First-principles data

Within HSE06, In5 Sb3 Sn1 Te1 (P1) is found to have a complexity factor of the electrons in HSE06 of 0.7, an electron mass in HSE06, in the lightest direction of 0.02 mₑ, an electron mass in HSE06, in the heaviest direction of 0.02 mₑ, a least vertical distance from the electrons' band to the next, near its edge, in HSE06 of 2.54 eV, an assured complexity factor of the electrons in HSE06 of 0.7 and an assured density-of-states mass of the electrons in HSE06 of 0.01 mₑ.
LaWN3 (R3c) was studied in HSE06, where its complexity factor of the electrons in HSE06 equals 4.4, its electron mass in HSE06, in the lightest direction equals 0.80 mₑ, its electron mass in HSE06, in the heaviest direction equals 1.14 mₑ, its least vertical distance from the electrons' band to the next, near its edge, in HSE06 equals 0.08 eV, its assured complexity factor of the electrons in HSE06 equals 4.4 and its assured density-of-states mass of the electrons in HSE06 equals 2.69 mₑ.
chalcopyrite AgGaSe₂ (I-42d) was studied in HSE06, where its complexity factor of the electrons in HSE06 equals 0.9, its electron mass in HSE06, in the lightest direction equals 0.12 mₑ, its electron mass in HSE06, in the heaviest direction equals 0.13 mₑ, its least vertical distance from the electrons' band to the next, near its edge, in HSE06 equals 1.77 eV, its assured complexity factor of the electrons in HSE06 equals 0.9 and its assured density-of-states mass of the electrons in HSE06 equals 0.12 mₑ.
Within HSE06, Ga1 In1 O4 Zn1 (R3m) is found to have a complexity factor of the electrons in HSE06 of 1, an electron mass in HSE06, in the lightest direction of 0.25 mₑ, an electron mass in HSE06, in the heaviest direction of 0.25 mₑ, an assured complexity factor of the electrons in HSE06 of 1, an assured density-of-states mass of the electrons in HSE06 of 0.25 mₑ and a least vertical distance from the electrons' band to the next, near its edge, in HSE06, up to 5 eV of 3.00 eV.
Within HSE06, Ag2 Cd1 Ge1 Te4 (I-4) is found to have a complexity factor of the electrons in HSE06 of 0.8, an electron mass in HSE06, in the lightest direction of 0.09 mₑ, an electron mass in HSE06, in the heaviest direction of 0.09 mₑ, a least vertical distance from the electrons' band to the next, near its edge, in HSE06 of 1.65 eV, an assured complexity factor of the electrons in HSE06 of 0.8 and an assured density-of-states mass of the electrons in HSE06 of 0.08 mₑ.
In2F3 (C2/m) was studied in HSE06, where its complexity factor of the electrons in HSE06 equals 1, its electron mass in HSE06, in the lightest direction equals 0.41 mₑ, its electron mass in HSE06, in the heaviest direction equals 0.74 mₑ, its least vertical distance from the electrons' band to the next, near its edge, in HSE06 equals 2.23 eV, its assured complexity factor of the electrons in HSE06 equals 1 and its assured density-of-states mass of the electrons in HSE06 equals 0.57 mₑ.